Simulation summary

According to DFT-r2SCAN, a (100) slab of Ge [Fd-3m] (19.9 Å slab, cut between atomic planes 1.42 Å apart, reconstructed in a cell of 8.03 × 8.03 Å, for the outermost Ge atom) has a Bader effective charge Q of 0.10 e and a d_min(Ge-Ge) of 2.534 Å.
At the r²SCAN+rVV10 level, perovskite BaZrO3 with 1 Sc for Zr and 1 Ta for Zr in 8 formula units (lowest arrangement found, stress-free, space group P4/mmm, pseudocubic axes a ≤ b ≤ c) (remark: this method missed its lab check; its symmetry isn't settled) shows a soft-mode frequency along the a axis of 113 1/cm, a soft phonon frequency for polarization along b of 113 1/cm, a soft phonon frequency for polarization along c of 116 1/cm, a fraction of the a-axis ionic permittivity due to the soft mode of 0.39, a ratio of the soft-mode dielectric strength to the ionic permittivity along b of 0.39 and a soft-mode fraction of the ionic dielectric constant along c of 0.45.
According to DFT-HSE06, a complex of Mg at the Ga position and a P vacancy (Mg_Ga–V_P) in GaP (charge +1, spin 1/2, about C3v symmetry, nucleus: Mg with 3 P at 2.46 Å, part of the defect, 3.95 Å from the atom with the most spin) (remark: this charge is never the stable one) has a magnesium-25 quadrupole coupling constant eQV_zz/h of 18.0 MHz, an EFG asymmetry parameter η of 0.00, a spin-up minus spin-down electron count in the atom's Voronoi cell of 0.146 electrons, an atomic s spin population ρs (PAW sphere) of 0.002 electrons and a p-orbital spin population in the atom's PAW sphere of 0.008 electrons.
At the DFT-r2SCAN level, vacancy-mediated vanadium diffusion in Si2Ta [P6_222] (on Ta's site, paired with a vacancy of Ta) (remark: not checked against measurements) shows a solute–vacancy binding energy (positive = attractive) of 0.08 eV.
At the HSE06 on r²SCAN geometries level, a Zn atom (neighbours O at 1.96, 1.98, 2.01 and 2.03 Å; nearest metal Zn at 3.06 Å; 2.44 Å from the defect) at interstitial H (charge 0; as unbonded H; nearest metals Zn at 2.4 Å, Ga at 2.6 Å, Ga at 2.7 Å, Ga at 2.7 Å and Ga at 2.8 Å) in amorphous gallium zinc oxide with an atomic Ga:Zn ratio of 5:1 (remark: a learned potential made the glass; this form is never the stable one in HSE06) shows a s contribution to the local spin moment in the PAW sphere of -0.003 electrons, a p-orbital spin population in the atom's PAW sphere of -0.003 electrons and a d component of the site-projected spin magnetisation (PAW sphere) of 0.002 electrons.
According to LC-ωPBE-D3(BJ)/SMD//B3LYP-D4 with no outer waters, the formation of [WO3(C3H4O3)]²⁻ from [WO4]²⁻ and C3H6O3 in aqueous solution with release of H2O (ligand, in any protonation state: L-lactate) (remark: not checked against measurements, and ωB97M-V/SMD's mean absolute error on binding constants is 9.3 log units) has a log10(Keq) at T = 25 °C of 7.6.
According to DFT-r2SCAN, P6_3mc ZnO with a substitutional Cd_Zn concentration of 5.9×10²⁰ cm⁻³ (1.39% of Zn sites) (periodic array of neutral dopants, at the undoped r2SCAN lattice, no spin-orbit coupling) (remark: not checked against measurements) has a doped-to-undoped conduction band velocity ratio at the filling level for one electron per dopant, corrected for supercell band folding of 1, a Bloch character of the unfolded conduction band at the filling level for one electron per dopant atom of 99 %, a site-projected CB weight on Cd (at the filling level for 1 electron/dopant) of 1.6 % and a replaced-atom character of the undoped conduction band at the energy corresponding to a filling of one electron per dopant of 0.6 %.
According to BEEF-vdW on rev-vdW-DF2 geometries, an ordered monolayer of the thiol C6HF5S (R-SH → RS* + ½ H2, R = pentafluorophenyl) on clean Ir(111) (3.14 molecules per nm², 2 per cell) (remark: not checked against measurements) has a bare-substrate work function of 5.72 eV.
At the r²SCAN+rVV10 level, the etch step (*Si)SiBr3 + HBr(g) → *SiH + SiBr4(g) (HBr breaking the last Si-Si back bond) on Si(111):H (1 H per top Si) (1.15 nm² cell) (remark: its k-points omit Γ, so the gap may be too wide) shows a calculated band gap of the thin slab before the reaction step, including surface states of 1.43 eV and a calculated Eg (thin slab with surface states, after the step, any gaseous product desorbed) of 1.43 eV.
According to r²SCAN with HSE06 band edges, a Ru interstitial defect (Ru_i) in AlGa3P4 [P-43m] (an ordered alloy) (remark: a lower state may be missing; less sure for a partly filled d or f shell; a charge may not be stable) has an acceptor ionization energy (1−/0) of 1.92 eV, a transition level ε(1−/0) measured down from the CBM of 0.37 eV, a transition level ε(2−/1−) measured from the VBM of 1.92 eV and a transition level ε(2−/1−) measured down from the CBM of 0.36 eV.
At the HSE06 on r²SCAN geometries level, C replacing Si at the C-core Frank partial of vacancy type in CSi [P6_3mc] (4H polytype, Burgers vector 1/4[0001], line along ⟨11-20⟩, fault plane (0001), lowest core structure found, one defect per 12.3 Å of line) (remark: the same calculation in r2SCAN missed its lab check in Si) shows a binding energy to the dislocation in charge state 0 (positive = attractive) of 2.03 eV.
According to ωB97M-V/SMD//B3LYP-D4 with 12 explicit outer waters, the aqueous equilibrium [Cu(C2H4NO2)2(H2O)2] + C2H4NO2⁻ ⇌ [Cu(C2H4NO2)3]⁻ + 2 H2O (ligand, in any protonation state: glycinate) (remark: this method missed its lab check; the method's mean absolute error on like measurements is 2.5 log units) has a binding constant expressed as log10 K at 25 °C of -0.1 and a standard reaction Gibbs energy at 25 °C of 0.4 kJ/mol.
According to DD-r²SCAN, a N interstitial defect (N_i) in α-Al2O3 [R-3c] (net spin 2 μB at charge +1 and 1 μB at charge 0) (remark: the same atoms are lower as another defect; such values missed their lab check) has a ΔE_rel at q = +1, initial geometry q = 0 of 1.69 eV and a ΔE_rel at q = 0, initial geometry q = +1 of 2.35 eV.
At the PBEsol on r²SCAN geometries level, Sb migration by the interstitial mechanism in TiSi2 [Fddd] (axes a < b < c) (remark: not checked against measurements) shows a 3D migration barrier of 2.17 eV and a formation energy of the highest transition state for Sb migration, referenced to bulk Sb of 5.43 eV.
At the PBEsol (partly with r²SCAN force constants) + T-matrix and Boltzmann transport level, O at the Sb position (O_Sb) in GaSb (charge -1, O relaxed off the site, no free-carrier scattering, 1e20 defects/cm³) (remark: the same calculation in r2SCAN missed its lab check on dopants that give free carriers; the defect's scattering is probably a little low; from a small supercell, whose images affect the defect strongly; the host's gap nearly or wholly closes in this functional; sensitive to a small gap between the defect's levels) shows a mean phonon-defect scattering rate at 0.5 THz (force-constant perturbation only) of 0.77 ns⁻¹, a mean phonon-defect scattering rate at 1 THz (force-constant perturbation only) of 42 ns⁻¹, a mean phonon-defect scattering rate at 1.5 THz (force-constant perturbation only) of 80 ns⁻¹, a mean phonon-defect scattering rate at 2 THz (force-constant perturbation only) of 110 ns⁻¹ and a mean phonon-defect scattering rate at 3 THz (force-constant perturbation only) of 110 ns⁻¹.
According to RPBE on r²SCAN geometries, interstitial Na in RhSi [Pnma] (remark: not checked against measurements; it pushes an atom of Si off its site) has an E_sol(Na) vs. bulk Na of 4.39 eV.
According to HSE06-D3(BJ)//r²SCAN+rVV10, the etch step Cl2(g) → Cl (on a further Ge) + Cl (on a further Si), with the surface's Si-Ge parted (the first reaction of Cl2 near the Ge-Si back bond of (*Ge)(*Si)(*SiH)GeH) on Si0.5Ge0.5(100)-(2×1):H (one H per dimer atom) (at a site with one Ge that starts bonded to H at 1.54, Si at 2.40, Si at 2.46 and Ge at 2.44 Å, 1.22 nm² cell) (remark: its k-points omit Γ, so the gap may be too wide; one random arrangement of the alloy) has a calculated band gap of the thin slab before the reaction step, including surface states of 2.07 eV, a vacuum-referenced highest occupied eigenvalue of the slab prior to the step of -5.24 eV, a slab conduction band minimum (CBM) including surface states, relative to vacuum, before reaction of -3.17 eV, a calculated energy gap Eg of the thin slab with its surface states at the transition state of 1.27 eV and a calculated electronic band gap of the product-adsorbed thin slab, with surface states included of 2.09 eV.
At the transition-state theory with Eckart tunneling on ωB97M-V//ωB97X-D3(BJ) level, the gas-phase protolysis SiH(CH3)3 + PH3 → CH3Si(CH3)2PH2 + H2 (remark: this method missed its lab check on rates) shows a common logarithm of the limiting high-pressure reaction probability per collision at 100 °C of -39.4, a common logarithm of the limiting high-pressure reaction probability per collision at 200 °C of -32.2, a common logarithm of the limiting high-pressure reaction probability per collision at 300 °C of -27.3 and a common logarithm of the limiting high-pressure reaction probability per collision at 400 °C of -23.8.
According to r²SCAN+rVV10, the removal of one surface atom as TaF(g) on initially bare cubic TaN(100), after adsorbing 15.6 F per nm² (0.77 nm² cell) (remark: not checked against measurements; a rebuilt layer, which a real surface needn't reach; an upper bound; r2SCAN+rVV10's magnetism here may be an artefact; the slab may be too thin; the starting surface has a lower form) has an E_rem, lowest value among the sites found, any ligands sourced from the surface of 8.22 eV.
According to DFT (LDA), polar orthorhombic (Pca21) ZrO2 with La on 3.12% of the cation sites and V on 3.12% of the cation sites (stress-free, one quasi-random Zr30LaVO64 cell, lowest unconstrained path found for polarization reversal in 32 formula units) (remark: not checked against measurements) has a switching barrier Eb of 10.9 meV per formula unit.
At the transition-state theory on r²SCAN+rVV10 level, the ligand transfer F* + TiCl4 → Cl* + TiFCl3, which hands Cl to a top La atom (originally bonded to 9 F; already with 1 Cl in place of as many F) on LaF3(0001) slab (1.33 nm² cell) (remark: this method missed its lab check on barriers; a lower path may exist; other bonds change too; the products lie above the transition state) shows a log10 k (k in s⁻¹) at 150 °C, starting from the adsorbed state of 7.0, a log10 k (k in s⁻¹) at 250 °C, starting from the adsorbed state of 8.0 and a log10 k (k in s⁻¹) at 350 °C, starting from the adsorbed state of 8.7.
According to G0W0@ωB97X-D3(BJ)//ωB97X-D3(BJ), gaseous InH3(C2H4) (name: (ethylene)trihydridoindium) (remark: not checked against measurements) has a vertical ionization energy from occupied level 2 (counted from the HOMO, degenerate levels as one) of 11.3 eV, a vertical ionization energy from occupied level 3 (counted from the HOMO, degenerate levels as one) of 14.0 eV, a vertical ionization energy from occupied level 4 (counted from the HOMO, degenerate levels as one) of 14.4 eV, a vertical ionization energy from occupied level 5 (counted from the HOMO, degenerate levels as one) of 15.8 eV, a vertical ionization energy from occupied level 6 (counted from the HOMO, degenerate levels as one) of 17.3 eV and a vertical ionization energy from occupied level 7 (counted from the HOMO, degenerate levels as one) of 20.5 eV.
At the HISS level, a complex of B at the Si position and Si on the N site (B_Si–Si_N) in β-N4Si3 (on the N site with 3 Si neighbours at a mean 1.73 Å, net spin 0 μB at charge 0 and 1 μB at charge -1) (remark: the same atoms are lower as another defect; one charge is never the lowest (negative U); this method missed its lab check) shows an acceptor ionization energy (1−/0) of 4.80 eV and a transition level ε(1−/0) measured down from the CBM of 1.83 eV.
According to rev-vdW-DF2, scission of surface-bound Ru(CO)5 into surface-bound Ru(CO)4 and CO on Ru(0001) predosed with H to 10.1 atoms/nm² (1.59 nm² cell) (remark: this method missed its lab check on clean surfaces' barriers; a ligand is bound by another atom than usual; an adsorbed state may be short-lived; it may split as it lands; the search may have missed a lower arrangement of the layer) has an activation energy (Ea) relative to the adsorbed reactant state of 0.28 eV.